Simulation summary

Crystal & Case & Theory & Lowest Hirshfeld spin population on a single H atom & Highest Hirshfeld spin population among the hydrogen atoms \\
\hline
gaseous [(InH3)2]⁺ & doublet, in loosely held pieces, cation of: indium trihydride dimer & ωB97X-D3(BJ) & 0.00 & 0.20 \\